First-principles data

- PdPtCo2Ge2 (space group P4mm), neutral antisite Co on the Pd sublattice, 24-atom cell: HSE06 (remark: doubtful: the cells may be in different spin or electronic states, so their differences needn't come from the stated change) DOS near EF (about ±0.4 eV) 0.268 states/eV per atom, spin polarization near the Fermi level 2.34 %, total spin moment ms of the cell 13.02 μB, highest spin moment of any atom 2.100 μB
- ordered Co3Ga2Sn1.5Ge0.5 (space group C2): HSE06 DOS near EF (about ±0.4 eV) 0.198 states/eV per atom, spin polarization near the Fermi level -1.25 %, highest spin moment of any atom 1.071 μB
- MoN (molybdenum mononitride) (space group P3m1), Bi incorporated on the Mo sublattice, 1 in 18: HSEsol DOS near EF (about ±0.4 eV) 0.400 states/eV per atom
- TaW3Se7Te (space group P3m1): r²SCAN+rVV10 DOS near EF (about ±0.4 eV) 0.248 states/eV per atom
- Nb3S (space group Pm-3n): GFN1-xTB (tight binding) DOS near EF (about ±0.4 eV) 2.551 states/eV per atom
- Ru2Co7Cu7 (space group P3m1): LDA DOS near EF (about ±0.4 eV) 0.937 states/eV per atom, spin polarization near the Fermi level -39.24 %, highest spin moment of any atom 1.600 μB
- IrNiRu2Cu2 (space group C2/m): MVS DOS near EF (about ±0.4 eV) 1.020 states/eV per atom
- Fe5Si3 (space group P63/mcm), Mo substituting for Si, 1 in 12: r²SCAN+rVV10 (remark: doubtful) DOS near EF (about ±0.4 eV) 0.669 states/eV per atom, spin polarization near the Fermi level -48.94 %, total spin moment ms of the cell 35.8 μB, highest spin moment of any atom 2.417 μB